First-principles data

We ran r2SCAN+rVV10 on aluminium oxyhydroxide (AlO(OH)) (Pmn2_1, No. 31) and found that its energy gain from the polar distortion is 9.7 meV/atom and its polarisation switching energy barrier E_b is 9.7 meV/atom.